Calculated properties

crystal	symmetry	expt.	method	lattice parameter along the a axis [Å]	c lattice constant [Å]
hcp Ru	P63/mmc	a = 2.704, c = 4.282 Å (hcp, 298 K)	r²SCAN	2.707	4.272